Computed values

formula & symmetry & case & method & remark & ΔE$_{f}$ [eV/atom] & experimental value \\
\hline
Pb$_{2}$SbBr & P4/mmm, No. 123 & - & PET-MAD-S 1.6 (machine-learned potential) & - & -0.3 & - \\
HfGeTi2O8 & Pmm2 & - & PBEsol & - & -2.7 & - \\
HgCdSSe & R3m, No. 160 & - & PBEsol & - & -0.4 & - \\
Co$_{2}$P$_{2}$S$_{3}$Se$_{3}$ & R3, No. 146 & - & rev-vdW-DF2 & - & -0.3 & - \\
δ′-NbN & P63/mmc & started as P63/mmc & PET-OMat-S (machine-learned potential) & - & -1.1 & NbN (phase not stated): formation enthalpy = -237.7 kJ/mol (298 K) \\
BaCaTi$_{2}$O$_{6}$ & Cmcm, No. 63 & - & LAK & - & -3.4 & - \\
Pb$_{3}$SiSe & P3m1, No. 156 & - & r²SCAN & - & 0.0 & - \\
TiNbMoN$_{3}$ & Imm2, No. 44 & - & PET-OMat-S (machine-learned potential) & - & -1.0 & - \\
Ti$_{3}$Nb$_{2}$CN$_{4}$ & R3m, No. 160 & - & PBE & doubtful: it includes the strain energy of another functional's geometry & -1.3 & - \\
K$_{2}$SnBr$_{3}$I$_{3}$ & Fmm2, No. 42 & - & r²SCAN & doubtful: it includes the strain energy of another functional's geometry & -1.3 & - \\
ScGaAl$_{2}$N$_{4}$ & Pm, No. 6 & - & r²SCAN & - & -1.4 & - \\
InNi$_{2}$Sb & P-6m2, No. 187 & - & SevenNet-0 (machine-learned potential) & - & -0.2 & - \\
ordered In$_{0.5}$Ga$_{1.5}$O$_{3}$ & Cm, No. 8 & - & PBEsol & - & -1.7 & - \\
AgNi$_{2}$Sn & F-43m, No. 216 & - & SCAN & - & 0.2 & - \\
Zn$_{4}$Sb$_{2}$S & P4/mmm, No. 123 & - & PET-MAD-S 1.6 (machine-learned potential) & - & 0.1 & - \\
Sr$_{2}$BiNbO$_{6}$ & Pmm2, No. 25 & - & PBE & doubtful: it includes the strain energy of another functional's geometry & -2.3 & - \\
HfWC & Pnma, No. 62 & - & PBE & - & -0.4 & - \\
ordered Mg$_{0.25}$Cd$_{0.75}$S & Amm2, No. 38 & - & PET-MAD-S 1.6 (machine-learned potential) & - & -1.0 & - \\
CoPt$_{3}$SiGe$_{3}$ & Pm, No. 6 & - & revTPSS & doubtful: it includes the strain energy of another functional's geometry & -0.5 & - \\
Sc$_{3}$B$_{5}$N$_{8}$ & P3m1, No. 156 & - & LDA & doubtful: it includes the strain energy of another functional's geometry & -1.0 & - \\
Ta$_{2}$NbCN$_{2}$ & Pm, No. 6 & - & PET-MAD-S 1.6 (machine-learned potential) & - & -1.0 & - \\
Mg$_{2}$ZrGeN$_{4}$ & Cm, No. 8 & - & MACE-MPA-0 (machine-learned potential) & - & -0.6 & - \\
half-Heusler MnPdSb & - & FM state & AM05 & doubtful: it includes the strain energy of another functional's geometry & -0.1 & - \\
ZrSn$_{2}$S$_{3}$Se$_{3}$ & Cm, No. 8 & - & rev-vdW-DF2 & - & -0.7 & - \\
Cr$_{3}$Al$_{9}$Si & P6$_{3}$/mmc, No. 194 & - & PBE & - & -0.2 & - \\
α-hexaboron monoxide & - & - & PBEsol & - & -0.7 & - \\
Na$_{2}$LiSb$_{3}$S$_{6}$ & P2/m, No. 10 & - & PBEsol & doubtful: it includes the strain energy of another functional's geometry & -0.6 & - \\
YInSi$_{2}$O$_{7}$ & C2, No. 5 & - & PBE & - & -2.7 & - \\
TiTaNb$_{2}$Ir$_{8}$ & R3m, No. 160 & - & r2SCAN+rVV10 & doubtful: it includes the strain energy of another functional's geometry & -0.3 & - \\
NiAuCu$_{2}$In$_{2}$ & P3m1, No. 156 & - & PBEsol & - & -0.1 & - \\
scandium orthotantalate & P2$_{1}$/c, No. 14 & - & PBEsol & - & -3.2 & - \\
Si$_{3}$GeAs$_{4}$SeO & P1, No. 1 & - & PBE & - & -0.3 & - \\